HSE06 on r2SCAN geometries gives an O atom (bonded to 2 In and 1 Ga; 3.34 Å from the defect) at an O vacancy (charge 0; the missing O was bonded to 1 In and 2 Ga; nearest metals Ga at 1.4 Å, Ga at 1.6 Å, In at 2.6 Å, In at 3.8 Å and In at 3.9 Å) in amorphous In-Ga oxide (In:Ga = 1:1) (remark: such values missed their lab check; a learned potential made the glass) a C_Q (e²qQ/h) of ¹⁷O of 3.83 MHz.

HSE06 on r2SCAN geometries gives an O atom (bonded to 4 In; 3.08 Å from the defect) at interstitial H (charge -1; as H on metal; nearest metals Zn at 1.8 Å, In at 1.9 Å, Zn at 2.5 Å, In at 2.7 Å and Ga at 3.3 Å) in amorphous InGaZnO_x (In/Ga/Zn molar ratio 3/1/2) (remark: such values missed their lab check; a learned potential made the glass; usually not the lowest form at this charge; includes a lasting rearrangement of the glass; the sign means little, as η is near 1) a C_Q (e²qQ/h) of ¹⁷O of 2.78 MHz.

HSE06 on r2SCAN geometries predicts that an O atom (bonded to 3 Ga at 1.83 to 1.97 Å) in amorphous In-Ga-Zn oxide (In:Ga:Zn = 1:4:1) (defect-free, quenched sample 2) (remark: such values missed their lab check; a learned potential made the glass) has a C_Q (e²qQ/h) of ¹⁷O of -4.89 MHz.

LAK on r2SCAN geometries predicts that an O atom (bonded to 1 In and 2 Zn; 3.83 Å from the defect) at an O vacancy holding one H (charge +1; as H on metal; the missing O was bonded to 1 In, 1 Ga and 2 Zn; nearest metals Zn at 1.7 Å, Zn at 1.9 Å, Ga at 2.2 Å, In at 2.5 Å and Zn at 3.1 Å) in amorphous InGaZnO4 of low density (4.75 g/cm³) (remark: such values missed their lab check; a learned potential made the glass) has a C_Q (e²qQ/h) of ¹⁷O of -3.42 MHz.

HSE06 on r2SCAN geometries gives an O atom (bonded to 3 In and 1 Ga; 2.60 Å from the defect) at an O vacancy holding one H (charge -1; as H on metal; the missing O was bonded to 2 In and 1 Ga; nearest metals In at 1.9 Å, Ga at 2.1 Å, In at 2.3 Å, Zn at 2.7 Å and Zn at 3.2 Å) in amorphous InGaZnO_x (In/Ga/Zn molar ratio 2/1/1) (remark: such values missed their lab check; a learned potential made the glass; it may ionize in a larger cell; metals trap two of the electrons, and in HSE06 such forms are almost never as stable as charge +1) a C_Q (e²qQ/h) of ¹⁷O of -3.91 MHz.

HSE06 on r2SCAN geometries predicts that an O atom (bonded to 2 Ga and 1 Zn at 1.85 to 2.00 Å) in amorphous InGaZnO_x (In/Ga/Zn molar ratio 1/2/1) (defect-free, melt-quenched sample 2) (remark: such values missed their lab check; a learned potential made the glass) has a C_Q (e²qQ/h) of ¹⁷O of 6.43 MHz.

LAK on r2SCAN geometries gives an O atom (bonded to 2 In and 2 Zn at 1.96 to 2.18 Å) in amorphous In-Ga-Zn oxide (In:Ga:Zn = 5:1:3) (defect-free, quenched sample 1) (remark: such values missed their lab check; a learned potential made the glass) a C_Q (e²qQ/h) of ¹⁷O of -2.33 MHz.

r²SCAN gives an O atom (bonded to 4 In; to 3 In without the defect; 3.73 Å from the defect) at an O vacancy holding one H (charge -1; as H on metal; the missing O was bonded to 2 In and 1 Ga; nearest metals In at 2.0 Å, In at 2.0 Å, In at 3.4 Å, In at 3.4 Å and In at 3.5 Å) in amorphous In-Ga oxide (In:Ga = 3:1) (remark: such values missed their lab check; a learned potential made the glass; metals trap two of the electrons, and in HSE06 such forms are almost never as stable as charge +1) a C_Q (e²qQ/h) of ¹⁷O of -1.33 MHz and a quadrupole asymmetry parameter η of 0.36.

LAK on r2SCAN geometries predicts that an O atom (bonded to 2 Ga and 1 Zn; 3.08 Å from the defect) at an O vacancy holding one H (charge -1; as H on metal; the missing O was bonded to 3 Ga; nearest metals Ga at 1.4 Å, In at 2.1 Å, Zn at 2.4 Å, Ga at 3.3 Å and Ga at 3.4 Å) in amorphous InGaZnO_x (In/Ga/Zn molar ratio 1/3/2) (remark: such values missed their lab check; a learned potential made the glass; metals trap two of the electrons, and in HSE06 such forms are almost never as stable as charge +1) has a C_Q (e²qQ/h) of ¹⁷O of 5.82 MHz.

HSE06 on r2SCAN geometries predicts that an O atom (bonded to 2 Ga and 1 Zn; 3.57 Å from the defect) at interstitial H (charge +1; as a hydroxyl; nearest metals Zn at 2.3 Å, Zn at 2.5 Å, Ga at 2.5 Å, In at 2.9 Å and Ga at 3.0 Å) in amorphous InGaZnO_x (In/Ga/Zn molar ratio 1/1/2) (remark: such values missed their lab check; a learned potential made the glass) has a C_Q (e²qQ/h) of ¹⁷O of 5.04 MHz.

r²SCAN predicts that an O atom (bonded to 3 Ga; 2.83 Å from the defect) at an O vacancy holding one H (charge -1; as H on metal; the missing O was bonded to 3 Ga; nearest metals Ga at 1.3 Å, Ga at 1.6 Å, Ga at 2.6 Å, Ga at 3.5 Å and Ga at 3.5 Å) in amorphous Ga$_2$O$_3$ (remark: such values missed their lab check; a learned potential made the glass; metals trap two of the electrons, and in HSE06 such forms are almost never as stable as charge +1) has a C_Q (e²qQ/h) of ¹⁷O of 5.40 MHz and a quadrupole asymmetry parameter η of 0.23.

r²SCAN gives an O atom (bonded to 1 In, 1 Ga and 1 Zn; 3.51 Å from the defect) at an O vacancy (charge +2; the missing O was bonded to 2 In, 1 Ga and 1 Zn; nearest metals Ga at 1.7 Å, Zn at 2.1 Å, In at 2.4 Å, In at 2.5 Å and In at 3.5 Å) in amorphous InGaZnO_x (In/Ga/Zn molar ratio 2/3/1) (remark: such values missed their lab check; a learned potential made the glass; includes a lasting rearrangement of the glass) a C_Q (e²qQ/h) of ¹⁷O of 4.79 MHz and a quadrupole asymmetry parameter η of 0.73.

r²SCAN predicts that an O atom (bonded to 2 In and 1 Zn at 1.95 to 2.25 Å) in amorphous In-Zn oxide (In:Zn = 1:3) (defect-free, quenched sample 1) (remark: such values missed their lab check; a learned potential made the glass) has a C_Q (e²qQ/h) of ¹⁷O of -4.70 MHz and a quadrupole asymmetry parameter η of 0.84.

LAK on r2SCAN geometries gives an O atom (bonded to 2 In and 1 Ga; 3.65 Å from the defect) at interstitial H (charge -1; as H on metal; nearest metals In at 1.8 Å, In at 2.0 Å, Ga at 2.8 Å, In at 3.0 Å and In at 3.6 Å) in amorphous In-Ga-O with In:Ga = 1:2 (remark: such values missed their lab check; a learned potential made the glass; usually not the lowest form at this charge; includes a lasting rearrangement of the glass) a C_Q (e²qQ/h) of ¹⁷O of 4.26 MHz.

LAK on r2SCAN geometries predicts that an O atom (bonded to 3 In and 1 Ga; 3.21 Å from the defect) at interstitial H (charge +1; as a hydroxyl; nearest metals In at 2.5 Å, In at 2.6 Å, In at 2.8 Å, In at 2.9 Å and In at 2.9 Å) in amorphous InGaZnO_x (In/Ga/Zn molar ratio 10/1/1) (remark: such values missed their lab check; a learned potential made the glass; the structure isn't a minimum in HSE06; includes a lasting rearrangement of the glass) has a C_Q (e²qQ/h) of ¹⁷O of 1.27 MHz.

HSE06 on r2SCAN geometries predicts that an O atom (bonded to 2 Ga and 1 Zn at 1.81 to 2.00 Å) in amorphous Ga-Zn-O with Ga:Zn = 2:1 (defect-free, melt-quenched sample 1) (remark: such values missed their lab check; a learned potential made the glass) has a C_Q (e²qQ/h) of ¹⁷O of 5.35 MHz.

r2SCAN with semicore states gives an O atom (bonded to 2 In, 1 Ga and 1 Zn at 1.86 to 2.23 Å) in amorphous InGaZnO_x (In/Ga/Zn molar ratio 3/2/1) (defect-free, melt-quenched sample 1) (remark: such values missed their lab check; a learned potential made the glass) a C_Q (e²qQ/h) of ¹⁷O of -1.47 MHz.

LAK on r2SCAN geometries predicts that an O atom (neighbours Ga at 1.84 Å (which has 3 O), Zn at 1.90 Å (4 O), In at 2.14 Å (5 O); 2.23 Å from the defect) at an O vacancy holding two H (charge 0; as two H on metals; the missing O was bonded to 2 In and 2 Ga; nearest metals Ga at 1.7 Å, Ga at 2.2 Å, In at 2.4 Å, In at 2.4 Å and Zn at 3.6 Å) in amorphous In-Ga-Zn oxide (In:Ga:Zn = 4:2:3) (remark: such values missed their lab check; a learned potential made the glass) has a C_Q (e²qQ/h) of ¹⁷O of 5.17 MHz and a quadrupole asymmetry parameter η of 0.13.

r²SCAN predicts that an O atom (neighbours Zn at 1.90 Å (which has 4 O), Zn at 1.91 Å (4 O), Zn at 1.93 Å (4 O); 2.64 Å from the defect) at interstitial H (charge -1; as H on metal; nearest metals Zn at 1.6 Å, Zn at 1.7 Å, Zn at 2.2 Å, Zn at 2.8 Å and Zn at 3.2 Å) in amorphous Ga-Zn-O with Ga:Zn = 1:5 (remark: such values missed their lab check; a learned potential made the glass; usually not the lowest form at this charge; includes a lasting rearrangement of the glass) has a C_Q (e²qQ/h) of ¹⁷O of 4.72 MHz and a quadrupole asymmetry parameter η of 0.52.

LAK on r2SCAN geometries gives an O atom (bonded to 1 In, 1 Ga and 1 Zn; 3.16 Å from the defect) at interstitial H (charge +1; as a hydroxyl; nearest metals Zn at 2.4 Å, Zn at 2.4 Å, In at 2.7 Å, In at 3.4 Å and Ga at 3.5 Å) in amorphous In-Ga-Zn oxide (In:Ga:Zn = 2:2:1) (remark: such values missed their lab check; a learned potential made the glass) a C_Q (e²qQ/h) of ¹⁷O of 5.74 MHz.

HSE06 on r2SCAN geometries predicts that an O atom (bonded to 4 In at 2.15 to 2.24 Å) in amorphous In-Zn-O with In:Zn = 5:1 (defect-free, melt-quenched sample 1) (remark: such values missed their lab check; a learned potential made the glass) has a C_Q (e²qQ/h) of ¹⁷O of 3.12 MHz.

r²SCAN predicts that an O atom (bonded to 3 In and 1 Ga at 1.98 to 2.25 Å) in amorphous InGaZnO_x (In/Ga/Zn molar ratio 3/1/1) (defect-free, melt-quenched sample 1) (remark: such values missed their lab check; a learned potential made the glass) has a C_Q (e²qQ/h) of ¹⁷O of 2.22 MHz and a quadrupole asymmetry parameter η of 0.66.

r2SCAN with semicore states gives an O atom (bonded to 4 Zn at 1.92 to 2.07 Å) in amorphous InGaZnO_x (In/Ga/Zn molar ratio 1/1/4) (defect-free, melt-quenched sample 4) (remark: such values missed their lab check; a learned potential made the glass) a C_Q (e²qQ/h) of ¹⁷O of 1.22 MHz.

r²SCAN gives an O atom (bonded to 3 Ga and 1 Zn at 1.84 to 2.29 Å) in amorphous Ga-Zn-O with Ga:Zn = 5:1 (defect-free, melt-quenched sample 2) (remark: such values missed their lab check; a learned potential made the glass; the sign means little, as η is near 1) a C_Q (e²qQ/h) of ¹⁷O of 3.56 MHz and a quadrupole asymmetry parameter η of 0.90.